## dissociative electron ionisation of an isolated NiClBr molecule giving neutral NiCl, Br⁺ and 2 outgoing electrons
B2GP-PLYP-D3(BJ)//ωB97X-D3(BJ) results
remark: not checked against measurements; spin-contaminated; an electronic state is unsure
thermochemical threshold energy at 0 K: 15.40 eV

## reaction SiCl(OH)3(g) + e⁻ → Si(OH)3(g) + Cl⁻(g)
B2GP-PLYP-D3(BJ)//ωB97X-D3(BJ) results
remark: not checked against measurements
thermochemical threshold energy at 0 K: 1.49 eV

## gas-phase dissociative ionization e⁻ + NiCl2(thf) → NiCl2⁺ + THF + 2 e⁻, thf: tetrahydrofuran
r²SCAN-D4//ωB97X-D3(BJ) results
remark: not checked against measurements; a ground state's spin is unsure
thermochemical threshold energy at 0 K: 12.33 eV

## reaction GeH3I(g) + e⁻ → GeH2I(g) + H⁻(g)
r²SCAN-D4//ωB97X-D3(BJ) results
remark: not checked against measurements
thermochemical threshold energy at 0 K: 2.62 eV

## the gas-phase dissociative electron attachment e⁻ + Mn(allyl)2 → Mn(allyl)⁻ + allyl
ωB97M-V//ωB97X-D3(BJ) results
remark: not checked against measurements; a ground state's spin is unsure
thermochemical threshold energy at 0 K: 1.39 eV

## the gas-phase dissociative ionization e⁻ + Te(NH2) → Te⁺ + NH2 + 2 e⁻
CCSD(T)//ωB97X-D3(BJ) results
remark: not checked against measurements
thermochemical threshold energy at 0 K: 11.02 eV

## dissociative electron ionisation of an isolated WH2 molecule giving neutral WH, H⁺ and 2 outgoing electrons
B2GP-PLYP-D3(BJ)//ωB97X-D3(BJ) results
remark: not checked against measurements
thermochemical threshold energy at 0 K: 16.41 eV

## the gas-phase dissociative electron attachment e⁻ + Mo(NtBu)(NH2)2 → Mo(NH2)2 + NtBu⁻
PBE0-D3(BJ)//ωB97X-D3(BJ) results
remark: not checked against measurements; a ground state's spin is unsure
thermochemical threshold energy at 0 K: 3.99 eV

## gas-phase electron-impact dissociative ionization GaCl2(AsH3) + e⁻ → AsH3⁺ + GaCl2 + 2e⁻
r²SCAN-D4//ωB97X-D3(BJ) results
remark: not checked against measurements
thermochemical threshold energy at 0 K: 10.11 eV

## reaction AsOF3(g) + e⁻ → AsF3(g) + O⁻(g)
PBE0-D3(BJ)//ωB97X-D3(BJ) results
remark: not checked against measurements
thermochemical threshold energy at 0 K: 1.30 eV

## gas-phase negative ion formation via e⁻ + SnHBr → SnBr⁻ + H
PBE0-D3(BJ)//ωB97X-D3(BJ) results
remark: not checked against measurements
thermochemical threshold energy at 0 K: 0.97 eV

## reaction CoI(CO)2(g) + e⁻ → Co(CO)2(g) + I⁻(g)
ωB97M-V//ωB97X-D3(BJ) results
remark: not checked against measurements; the double hybrid and the other functionals disagree
thermochemical threshold energy at 0 K: -0.18 eV

## gas-phase negative ion formation via e⁻ + NbOBr2 → NbOBr⁻ + Br
B2GP-PLYP-D3(BJ)//ωB97X-D3(BJ) results
remark: not checked against measurements
thermochemical threshold energy at 0 K: 2.64 eV

## gas-phase Mo(CO)3⁺ production via e⁻ + Mo(C6H6)(CO)3 → Mo(CO)3⁺ + C6H6 + 2e⁻
ωB97M-V//ωB97X-D3(BJ) results
remark: not checked against measurements
thermochemical threshold energy at 0 K: 10.36 eV

## the gas-phase dissociative ionization e⁻ + HOCH2CH2OH → CH2OH⁺ + CH2OH + 2 e⁻, parent molecule: ethylene glycol
B2GP-PLYP-D3(BJ)//ωB97X-D3(BJ) results
remark: this method's mean absolute error is over its lab check's limit
thermochemical threshold energy at 0 K: 11.00 eV

## gas-phase dissociative ionization e⁻ + GaH3(NMe3) → GaH3⁺ (as loosely held pieces) + NMe3 + 2 e⁻
B2GP-PLYP-D3(BJ)//ωB97X-D3(BJ) results
remark: not checked against measurements
thermochemical threshold energy at 0 K: 11.27 eV

## gas-phase ion-pair formation e⁻ + SnH2(iPr) → SnH(iPr)⁺ + H⁻ + e⁻
CCSD(T)//ωB97X-D3(BJ) results
remark: not checked against measurements
thermochemical threshold energy at 0 K: 9.00 eV

## gas-phase ion-pair formation e⁻ + Mo(O)Et → MoO⁻ + C2H5⁺ + e⁻
r²SCAN-D4//ωB97X-D3(BJ) results
remark: not checked against measurements; a ground state's spin is unsure
thermochemical threshold energy at 0 K: 9.97 eV

## dissociative electron ionisation of an isolated RuH2 molecule giving neutral RuH, H⁺ and 2 outgoing electrons
B2GP-PLYP-D3(BJ)//ωB97X-D3(BJ) results
remark: not checked against measurements
thermochemical threshold energy at 0 K: 16.10 eV

## the gas-phase ion-pair formation e⁻ + AlF2 → AlF⁺ + F⁻ + e⁻
PBE0-D3(BJ)//ωB97X-D3(BJ) results
remark: not checked against measurements
thermochemical threshold energy at 0 K: 10.87 eV

## gas-phase ion-pair formation e⁻ + NbO(OMe)2 → Nb(OMe)2⁺ + O⁻ + e⁻
PBE0-D3(BJ)//ωB97X-D3(BJ) results
remark: not checked against measurements
thermochemical threshold energy at 0 K: 12.36 eV

## the gas-phase dissociative ionization e⁻ + AlH(NEt2) → AlH + NEt2⁺ (rearranged) + 2 e⁻
ωB97M-V//ωB97X-D3(BJ) results
remark: not checked against measurements
thermochemical threshold energy at 0 K: 7.34 eV

## the gas-phase dissociative ionization e⁻ + Se(tBu)Cl → Se(tBu)⁺ + Cl + 2 e⁻
CCSD(T)//ωB97X-D3(BJ) results
remark: not checked against measurements
thermochemical threshold energy at 0 K: 11.14 eV

## gas-phase ion-pair formation e⁻ + Cu(allyl) → Cu⁻ + allyl⁺ + e⁻
ωB97M-V//ωB97X-D3(BJ) results
remark: not checked against measurements
thermochemical threshold energy at 0 K: 8.71 eV

## gas-phase negative ion formation via e⁻ + SiFCl2I → SiFCl2⁻ + I
ωB97M-V//ωB97X-D3(BJ) results
remark: not checked against measurements
thermochemical threshold energy at 0 K: 0.27 eV

## dissociative ionization channel e⁻ + SnH2(OH2)(g) → SnH2⁺(g, loosely bound fragments) + H2O(g) + 2 e⁻
CCSD(T)//ωB97X-D3(BJ) results
remark: not checked against measurements
thermochemical threshold energy at 0 K: 8.19 eV

## the gas-phase dissociative ionization e⁻ + InMe(CF3) → In(CF3) + CH3⁺ + 2 e⁻
CCSD(T)//ωB97X-D3(BJ) results
remark: not checked against measurements
thermochemical threshold energy at 0 K: 10.68 eV

## gas-phase negative ion formation via e⁻ + SnCl3(NiPr2) → SnCl2(NiPr2)⁻ + Cl
PBE0-D3(BJ)//ωB97X-D3(BJ) results
remark: not checked against measurements
thermochemical threshold energy at 0 K: 0.29 eV

## electron-attachment-induced dissociation of vapor-phase CF3OCF=CF2 into CF2OCFCF2⁻ and neutral F, parent molecule: perfluoro(methyl vinyl ether)
B2GP-PLYP-D3(BJ)//ωB97X-D3(BJ) results
remark: not checked against measurements
thermochemical threshold energy at 0 K: 3.22 eV

## gas-phase negative ion formation via e⁻ + IrOBr3 → IrOBr2⁻ + Br
ωB97M-V//ωB97X-D3(BJ) results
remark: not checked against measurements
thermochemical threshold energy at 0 K: -1.37 eV

## gas-phase dissociative ionization e⁻ + SnCp(OH) → SnCp + OH⁺ + 2 e⁻
ωB97M-V//ωB97X-D3(BJ) results
remark: not checked against measurements
thermochemical threshold energy at 0 K: 17.00 eV

## gas-phase dissociative electron attachment e⁻ + TiCpBr3 → TiCpBr2 + Br⁻
r²SCAN-D4//ωB97X-D3(BJ) results
remark: not checked against measurements
thermochemical threshold energy at 0 K: -0.11 eV